Calculated properties

When interstitial C near the interface of SiO2 on 4H-SiC(11-20) (0.7 Å into the amorphous SiO2 from interface 2, bonded to 1 C + 1 O at charge +2, bonded to 1 C + 1 O + 1 Si at charge -2) is calculated with HISS (remark: one site in one model; a metastable level in HSE06; the same calculation in HSE06 missed its lab check), the transition level above valence band of 4H-SiC (+2/+1) is 2.03 eV and the transition level above valence band of 4H-SiC (+1/0) is 0.52 eV.